rev-vdW-DF2 predicts that Hf(HCl)(NH2)Cl2 adsorbed on Hf/N-terminated HfN(100) (remark: the program warned about an electronic state) has a smallest bond length between Hf of the adsorbate and N of the surface of 2.10 Å, a minimum Hf-Hf bond length between adsorbate and surface of 3.08 Å, a smallest bond length between Cl of the adsorbate and Hf of the surface of 2.62 Å, a smallest bond length between N of the adsorbate and Hf of the surface of 2.28 Å, a longest Hf-Cl bond length in the adsorbate of 2.83 Å and a r(Cl–H) within the adsorbate of 1.31 Å.